Hf₅C₄N (I4/m), (100) slab, 10.9 Å thick film | r2SCAN meta-GGA | mean distance to the nearest neighbour 2.212 Å | distance between the film's outermost nuclei 10.17 Å | shortest distance between two atoms 2.132 Å
BaSr₂Zn₄ (Immm), (100) slab, 11.0 Å thick film | r2SCAN meta-GGA | mean distance to the nearest neighbour 2.933 Å | distance between the film's outermost nuclei 8.916 Å | shortest distance between two atoms 2.635 Å
Ca₂AgIn (Fm3̄m), (110) slab, 7.9 Å thick film | DFT (PBEsol) | mean distance to the nearest neighbour 3.140 Å | distance between the film's outermost nuclei 5.320 Å | shortest distance between two atoms 2.982 Å
AuAl (P6₃/mcm), (0001) slab, 4.8 Å thick film | r2SCAN meta-GGA | mean distance to the nearest neighbour 2.499 Å | distance between the film's outermost nuclei 2.735 Å | shortest distance between two atoms 2.499 Å
CoAg (P-3m1), (10-10) surface, 9.3 Å film | r2SCAN meta-GGA | mean distance to the nearest neighbour 2.529 Å | distance between the film's outermost nuclei 8.141 Å | shortest distance between two atoms 2.345 Å
FeNi₅ (Cmmm), (010) slab, 15.6 Å thick film | DFT (PBEsol) | mean distance to the nearest neighbour 2.423 Å | distance between the film's outermost nuclei 13.73 Å | shortest distance between two atoms 2.389 Å
Ta₂RuPt (C2/m), (001) slab, 9.7 Å thick film | r2SCAN meta-GGA | mean distance to the nearest neighbour 2.679 Å | distance between the film's outermost nuclei 7.369 Å | shortest distance between two atoms 2.650 Å
CaPdBi (Pnma), (100) slab, 14.8 Å thick film | r2SCAN meta-GGA | mean distance to the nearest neighbour 2.845 Å | distance between the film's outermost nuclei 14.71 Å | shortest distance between two atoms 2.695 Å
Sc₂InN₃ (P4/nmm), (100) slab, 4.8 Å thick film | r2SCAN meta-GGA | mean distance to the nearest neighbour 2.156 Å | distance between the film's outermost nuclei 3.254 Å | shortest distance between two atoms 2.026 Å
ordered InCl₀.₆I₀.₄ (C2/m), (010) slab, 4.8 Å thick film | HSE06 hybrid DFT | mean distance to the nearest neighbour 2.943 Å | distance between the film's outermost nuclei 2.788 Å | shortest distance between two atoms 2.765 Å
Cu₃AsSe₄ (Pmn2₁), (110) slab, 10.1 Å thick film | r2SCAN meta-GGA | mean distance to the nearest neighbour 2.351 Å | distance between the film's outermost nuclei 9.526 Å | shortest distance between two atoms 2.273 Å
CrFe5Ni6 (C2/m), (100) surface, 18.2 Å film | DFT (PBEsol) (remark: doubtful) | mean distance to the nearest neighbour 2.432 Å | distance between the film's outermost nuclei 16.12 Å | shortest distance between two atoms 2.401 Å